DFT results

| Compound | Space group | Theory | Remark | Result |
|---|---|---|---|---|
| SrLu2O4 | Pnma | r2SCAN | - | ∂Eg/∂p -12.9 meV/GPa; calculated hydrostatic deformation potential of the gap (dE_g/dlnV) 1.72 eV; calculated aV (lowest direct gap) 1.72 eV; B 134 GPa |
| Al2(CN2)3 | R-3c | r2SCAN | - | ∂Eg/∂p 7.0 meV/GPa; calculated hydrostatic deformation potential of the gap (dE_g/dlnV) -0.66 eV; calculated aV (lowest direct gap) 0.00 eV; B 95.3 GPa |
| cupric hydrogen phosphate | R-3 | r2SCAN | - | ∂Eg/∂p 15.3 meV/GPa; calculated hydrostatic deformation potential of the gap (dE_g/dlnV) -0.64 eV; calculated aV (lowest direct gap) -0.68 eV; relative change in magnetic moment per unit volumetric strain, (dM/M)/(dV/V) 0.04; B 42.2 GPa |
| α-sodium disulphide | P-62m | r2SCAN | - | ∂Eg/∂p -33.0 meV/GPa; calculated hydrostatic deformation potential of the gap (dE_g/dlnV) 0.98 eV; calculated aV (lowest direct gap) -0.56 eV; B 29.7 GPa |
| Sr2NiHfS5 | Cmc2_1 | r2SCAN | - | ∂Eg/∂p -70.2 meV/GPa; calculated hydrostatic deformation potential of the gap (dE_g/dlnV) 3.51 eV; calculated aV (lowest direct gap) 2.89 eV; relative change in magnetic moment per unit volumetric strain, (dM/M)/(dV/V) 0.32; B 50.0 GPa |
| Bi2CoTiO6 | Pm | r2SCAN+U | - | ∂Eg/∂p -53.9 meV/GPa; calculated hydrostatic deformation potential of the gap (dE_g/dlnV) 3.45 eV; calculated aV (lowest direct gap) 2.99 eV; relative change in magnetic moment per unit volumetric strain, (dM/M)/(dV/V) 0.04; B 64.0 GPa |
| Sr2DyRuO6 | P21/c | r2SCAN | 4f levels left out; 4f moments left out | ∂Eg/∂p -4.7 meV/GPa; calculated hydrostatic deformation potential of the gap (dE_g/dlnV) 0.72 eV; calculated aV (lowest direct gap) 0.62 eV; relative change in magnetic moment per unit volumetric strain, (dM/M)/(dV/V) 0.11; B 152 GPa |
| monoclinic cobalt diarsenide | - | r2SCAN | - | ∂Eg/∂p -1.6 meV/GPa; calculated hydrostatic deformation potential of the gap (dE_g/dlnV) 0.23 eV; calculated aV (lowest direct gap) 0.56 eV; B 140 GPa |
| FeAuF6 | R-3 | r2SCAN+U | - | ∂Eg/∂p 35.2 meV/GPa; calculated hydrostatic deformation potential of the gap (dE_g/dlnV) -0.77 eV; calculated aV (lowest direct gap) -1.09 eV; relative change in magnetic moment per unit volumetric strain, (dM/M)/(dV/V) -0.08; B 21.7 GPa |
| Ca2Al2Sn2O9 | Pbcn | r2SCAN | - | ∂Eg/∂p 51.0 meV/GPa; calculated hydrostatic deformation potential of the gap (dE_g/dlnV) -6.69 eV; calculated aV (lowest direct gap) -6.78 eV; B 131 GPa |
| Mg2MnTe3 | Cc | r2SCAN+rVV10 | - | ∂Eg/∂p -43.2 meV/GPa; calculated hydrostatic deformation potential of the gap (dE_g/dlnV) 1.73 eV; calculated aV (lowest direct gap) 1.40 eV; relative change in magnetic moment per unit volumetric strain, (dM/M)/(dV/V) 0.11; B 40.0 GPa |
| dirhodium trisulfide | R-3c | r2SCAN | - | ∂Eg/∂p -1.1 meV/GPa; calculated hydrostatic deformation potential of the gap (dE_g/dlnV) 0.17 eV; calculated aV (lowest direct gap) 0.35 eV; B 153 GPa |
| BiGaO3 | Pmc21 | r2SCAN | - | ∂Eg/∂p 6.8 meV/GPa; calculated hydrostatic deformation potential of the gap (dE_g/dlnV) -0.65 eV; calculated aV (lowest direct gap) -2.25 eV; B 95.2 GPa |
| YTaCo2Sb2 | Pmn21 | r2SCAN | - | ∂Eg/∂p 6.5 meV/GPa; calculated hydrostatic deformation potential of the gap (dE_g/dlnV) -0.82 eV; B 126 GPa |
| C24H24O2S6 | P-1 | r2SCAN+rVV10 | - | ∂Eg/∂p -107 meV/GPa; calculated hydrostatic deformation potential of the gap (dE_g/dlnV) 1.17 eV; calculated aV (lowest direct gap) 0.99 eV; B 10.9 GPa |
| Sr4AlTaO8 | Cmmm | r2SCAN | - | ∂Eg/∂p 6.9 meV/GPa; calculated hydrostatic deformation potential of the gap (dE_g/dlnV) -0.95 eV; calculated aV (lowest direct gap) -1.62 eV; B 138 GPa |
| Ti2Ni2RhIrAl2 | P-4m2 | r2SCAN | - | ∂Eg/∂p -0.1 meV/GPa; calculated hydrostatic deformation potential of the gap (dE_g/dlnV) 0.01 eV; calculated aV (lowest direct gap) 0.21 eV; relative change in magnetic moment per unit volumetric strain, (dM/M)/(dV/V) 0.93; B 200 GPa |
| Ba3In2O6 | I4/mmm | r2SCAN | - | ∂Eg/∂p 16.0 meV/GPa; calculated hydrostatic deformation potential of the gap (dE_g/dlnV) -1.60 eV; B 100 GPa |
| ZnGa2Te3Se | P1 | r2SCAN+rVV10 | - | ∂Eg/∂p 6.4 meV/GPa; calculated hydrostatic deformation potential of the gap (dE_g/dlnV) -0.25 eV; calculated aV (lowest direct gap) -2.56 eV; B 39.0 GPa |
| BaSrMo2O8 | I-4m2 | r2SCAN | - | ∂Eg/∂p -9.4 meV/GPa; calculated hydrostatic deformation potential of the gap (dE_g/dlnV) 0.56 eV; calculated aV (lowest direct gap) -0.08 eV; B 59.7 GPa |
| Na4SnSe4 | P-42_1c | r2SCAN+rVV10 | - | ∂Eg/∂p 35.2 meV/GPa; calculated hydrostatic deformation potential of the gap (dE_g/dlnV) -0.86 eV; calculated aV (lowest direct gap) -0.86 eV; B 24.4 GPa |
| NaBa4Ga2B8O18Br3 | P4_2nm | r2SCAN | - | ∂Eg/∂p 34.7 meV/GPa; calculated hydrostatic deformation potential of the gap (dE_g/dlnV) -2.17 eV; calculated aV (lowest direct gap) -2.17 eV; B 62.6 GPa |
| Sr2CuO2F | R-3m | r2SCAN | - | ∂Eg/∂p 70.3 meV/GPa; calculated hydrostatic deformation potential of the gap (dE_g/dlnV) -4.03 eV; calculated aV (lowest direct gap) -4.53 eV; B 57.3 GPa |
| YBiSe3 | R3m | r2SCAN+rVV10 | - | ∂Eg/∂p -86.6 meV/GPa; calculated hydrostatic deformation potential of the gap (dE_g/dlnV) 2.81 eV; calculated aV (lowest direct gap) 2.81 eV; B 32.4 GPa |